Simulation summary

GeH3(OMe), 200 °C; B3LYP-D3(BJ) saddle energies with OrbMol vibrations in transition-state theory; log10 of the selectivity for oxide: 2.30
SiHCl2(NCCCC) (T = 150 °C); B3LYP-D3(BJ) energies with OrbMol vibrations in transition-state theory; log10 of the selectivity for oxide: -4.06
SiH2Cl(NMe2), 150 °C; B3LYP-D3(BJ) energies with OrbMol vibrations in transition-state theory; log10 of the selectivity for oxide: 0.51
GeHMe2(N1CCC1), 110 °C; B3LYP-D3(BJ) saddle energies with OrbMol vibrations in transition-state theory; log10 of the selectivity for oxide: 11.6
(CH3)3GeN(CH3)2 (T = 320 °C); B3LYP-D3(BJ) energies with OrbMol vibrations in transition-state theory; log10 of the selectivity for oxide: 7.60